First-principles data

compound & symmetry & case & functional & remark & result \\
\hline
chromous iodide & #4 & - & SCAN & doubtful & directionally averaged hole effective mass (harmonic mean) 2.105 m_e \\
ordered Sb$_{2}$S$_{1.5}$Te$_{1.5}$ & - & isolated sheet, biaxially strained in plane by +0.5% & DFT (PBE) & doubtful & directionally averaged hole effective mass (harmonic mean) 0.428 m_e \\
Sr$_{2}$ZrSnO$_{6}$ & #87 & - & DFT-LDA & doubtful & directionally averaged hole effective mass (harmonic mean) 2.422 m_e \\
ordered GaSe$_{0.75}$S$_{0.25}$ & #156 & sheared by +3.6% between the [11-20] and [0001] axes & PBE+D3(BJ) & - & directionally averaged hole effective mass (harmonic mean) 0.254 m_e; E(ε) − E(0) 1.013 meV/atom; tangential stress 0.378 GPa \\
AlSc$_{4}$InN$_{6}$ & #12 & - & DFT (PBE) & - & directionally averaged hole effective mass (harmonic mean) 0.496 m_e \\
PbTiO$_{4}$ & #65 & - & PW91 & - & directionally averaged hole effective mass (harmonic mean) 1.629 m_e \\
In$_{2}$ScAlO$_{6}$ & #8 & uniaxially strained by -2% along [100] & DFT-LDA & - & directionally averaged hole effective mass (harmonic mean) 2.573 m_e \\
cubic perovskite YAlO3 & Pm-3m & - & WC & - & directionally averaged hole effective mass (harmonic mean) 0.741 m_e \\
ordered Cd$_{0.8}$Hg$_{0.2}$Te & #44 & uniaxially strained by +1% along [100] & DFT (r2SCAN) & - & directionally averaged hole effective mass (harmonic mean) 0.164 m_e; E(ε) − E(0) 0.372 meV/atom; stress along the uniaxial loading direction (positive for tension) 0.390 GPa \\
AsSbCl3I3 & P3, no. 143 & - & RPBE+D3 & doubtful & directionally averaged hole effective mass (harmonic mean) 1.996 m_e \\
TlO$_{4}$Cl & #216 & - & revPBE & doubtful & directionally averaged hole effective mass (harmonic mean) 3.538 m_e \\
cubic perovskite barium metastannate & - & - & revPBE & doubtful & directionally averaged hole effective mass (harmonic mean) 1.040 m_e \\